Simulation summary

1. HfZr2TiSi4 (Pm), neutral Hf vacancy, 32-atom cell: DFT (r2SCAN) mean outward relaxation of the nearest neighbours around the defect -0.072 angstrom, displacement d_max of the most displaced host atom 0.119 angstrom
2. Mg5ZnO6 (P-6m2), neutral O vacancy (site 1 of 4), 36-atom cell: DFT (r2SCAN) mean outward relaxation of the nearest neighbours around the defect 0.017 angstrom, displacement d_max of the most displaced host atom 0.054 angstrom
3. ScAl5N6 (#146), neutral N vacancy (site 1 of 4), periodic cell with 24 atoms: DFT (r2SCAN) mean outward relaxation of the nearest neighbours around the defect -0.026 angstrom, displacement d_max of the most displaced host atom 0.090 angstrom
4. K2WCl6 (Fm-3m), neutral K vacancy, 36-atom cell: DFT-PBEsol mean outward relaxation of the nearest neighbours around the defect 0.025 angstrom, displacement d_max of the most displaced host atom 0.034 angstrom
5. 2H epsilon-gallium monoselenide, neutral Ga-on-Se antisite (site 1 of 2), periodic cell with 32 atoms: PBE+D3(BJ) mean outward relaxation of the nearest neighbours around the defect 0.016 angstrom, displacement d_max of the most displaced host atom 0.111 angstrom
6. ZrTiHf2C2N2 (#123), neutral Hf vacancy, periodic cell with 32 atoms: DFT (r2SCAN) mean outward relaxation of the nearest neighbours around the defect 0.064 angstrom, displacement d_max of the most displaced host atom 0.157 angstrom
7. YSc2InN4 (#12), neutral Sc-on-Y antisite, periodic cell with 32 atoms: DFT-PBE mean outward relaxation of the nearest neighbours around the defect -0.077 angstrom, displacement d_max of the most displaced host atom 0.083 angstrom
8. GeSiO4 (Cmmm), neutral Ge vacancy, 24-atom cell: DFT (r2SCAN) mean outward relaxation of the nearest neighbours around the defect 0.077 angstrom, displacement d_max of the most displaced host atom 0.114 angstrom
9. CrVS4 (#187), neutral Cr-on-vanadium antisite, periodic cell with 24 atoms: PBE+D3(BJ) mean outward relaxation of the nearest neighbours around the defect -0.031 angstrom, displacement d_max of the most displaced host atom 0.031 angstrom
10. BiSb3SeTe5 (Cm), neutral Te-on-Sb antisite (site 1 of 3), 30-atom cell: PBE+D3(BJ) mean outward relaxation of the nearest neighbours around the defect 0.027 angstrom, displacement d_max of the most displaced host atom 0.162 angstrom
11. rucklidgeite (PbBi2Te4), neutral Pb-on-Te antisite (3-fold site), periodic cell with 28 atoms: rVV10 mean outward relaxation of the nearest neighbours around the defect -0.070 angstrom, displacement d_max of the most displaced host atom 0.119 angstrom
12. BiSb5Se3Te6 (#8), neutral Te vacancy (site 5 of 6), periodic cell with 45 atoms: r2SCAN+D3(BJ) mean outward relaxation of the nearest neighbours around the defect -0.157 angstrom, displacement d_max of the most displaced host atom 0.399 angstrom
13. Mg2ZnPAs (#156), neutral As-on-Zn antisite, periodic cell with 30 atoms: DFT-PBE mean outward relaxation of the nearest neighbours around the defect 0.141 angstrom, displacement d_max of the most displaced host atom 0.172 angstrom
14. Ge3Si5 (#38), neutral Si vacancy (next to 4 Ge), periodic cell with 32 atoms: DFT (r2SCAN) mean outward relaxation of the nearest neighbours around the defect -0.173 angstrom, displacement d_max of the most displaced host atom 0.209 angstrom
15. FePd (iron palladium) (#166), neutral Pd vacancy, periodic cell with 32 atoms: DFT-PBE mean outward relaxation of the nearest neighbours around the defect -0.051 angstrom, displacement d_max of the most displaced host atom 0.056 angstrom
16. In3Ga2AlP6 (P3m1), neutral P-on-In antisite (site 2 of 3), 36-atom cell: DFT (r2SCAN) mean outward relaxation of the nearest neighbours around the defect -0.100 angstrom, displacement d_max of the most displaced host atom 0.203 angstrom
17. Sn2GeSi5 (#160), neutral Si-on-Ge antisite, periodic cell with 32 atoms: DFT (r2SCAN) mean outward relaxation of the nearest neighbours around the defect -0.034 angstrom, displacement d_max of the most displaced host atom 0.042 angstrom
18. SnGeSe2 (Pmn21), neutral Sn-on-Ge antisite, 32-atom cell: rVV10 mean outward relaxation of the nearest neighbours around the defect 0.104 angstrom, displacement d_max of the most displaced host atom 0.129 angstrom
19. W3MoGeSi7 (#25), neutral Ge-on-Si antisite (site 1 of 5), periodic cell with 24 atoms: DFT (r2SCAN) mean outward relaxation of the nearest neighbours around the defect 0.022 angstrom, displacement d_max of the most displaced host atom 0.027 angstrom
20. SiGe (#8), neutral Ge-on-Si antisite (next to 3 Ge and 1 Si), 32-atom supercell under -2% (11-20) biaxial strain ({110} of the parent cubic lattice): DFT-PBEsol mean outward relaxation of the nearest neighbours around the defect 0.036 angstrom, displacement d_max of the most displaced host atom 0.042 angstrom
21. Na2FeZnAs2 (#115), neutral Fe-on-As antisite, periodic cell with 24 atoms: DFT-PBEsol (remark: not the ground state) mean outward relaxation of the nearest neighbours around the defect -0.043 angstrom, displacement d_max of the most displaced host atom 0.113 angstrom
22. Cd3ZnSe2Te2 (#156), neutral Cd-on-Se antisite (next to 1 Cd and 3 Zn), periodic cell with 32 atoms: DFT (r2SCAN) mean outward relaxation of the nearest neighbours around the defect 0.148 angstrom, displacement d_max of the most displaced host atom 0.183 angstrom
23. ZnGeN2 (zinc germanium dinitride) (#166), neutral Ge vacancy, periodic cell with 28 atoms: DFT (r2SCAN) mean outward relaxation of the nearest neighbours around the defect 0.224 angstrom, displacement d_max of the most displaced host atom 0.225 angstrom
24. MnP-type platinum monosilicide, neutral Si-on-Pt antisite, periodic cell with 32 atoms: DFT (r2SCAN) mean outward relaxation of the nearest neighbours around the defect 0.020 angstrom, displacement d_max of the most displaced host atom 0.294 angstrom
25. HfAl (#123), neutral Al vacancy, periodic cell with 32 atoms: DFT (r2SCAN) mean outward relaxation of the nearest neighbours around the defect 0.005 angstrom, displacement d_max of the most displaced host atom 0.064 angstrom
26. Bi5SbTe6 (#156), neutral Te vacancy (site 6 of 6), periodic cell with 36 atoms: PBE+D3(BJ) mean outward relaxation of the nearest neighbours around the defect -0.154 angstrom, displacement d_max of the most displaced host atom 0.305 angstrom
27. TiN (titanium(III) nitride) (#139), neutral N vacancy, biaxially strained by +3.6% in the (001) plane, cell of 32 atoms: DFT-PBE mean outward relaxation of the nearest neighbours around the defect 0.122 angstrom, displacement d_max of the most displaced host atom 0.143 angstrom
28. Ge11Si (P3m1), neutral Ge vacancy (site 5 of 11), 48-atom cell: DFT-PBE mean outward relaxation of the nearest neighbours around the defect -0.284 angstrom, displacement d_max of the most displaced host atom 0.337 angstrom
29. Ti4Al2CN (#164), neutral Al vacancy, periodic cell with 32 atoms: DFT-PBE mean outward relaxation of the nearest neighbours around the defect -0.001 angstrom, displacement d_max of the most displaced host atom 0.039 angstrom
30. β-Ge3N4 (P63/m), neutral Ge vacancy, 28-atom cell: DFT-PBE mean outward relaxation of the nearest neighbours around the defect 0.024 angstrom, displacement d_max of the most displaced host atom 0.358 angstrom
31. Hf2Si3C5 (#156), neutral Si vacancy (site 3 of 3), periodic cell with 30 atoms: DFT (r2SCAN) mean outward relaxation of the nearest neighbours around the defect 0.282 angstrom, displacement d_max of the most displaced host atom 0.370 angstrom
32. PbSiC2 (#160), neutral Pb-on-Si antisite, biaxially strained by -1% in the (0001) plane (ordered-cell indices), supercell of 28 atoms: DFT-PBE mean outward relaxation of the nearest neighbours around the defect 0.305 angstrom, displacement d_max of the most displaced host atom 0.314 angstrom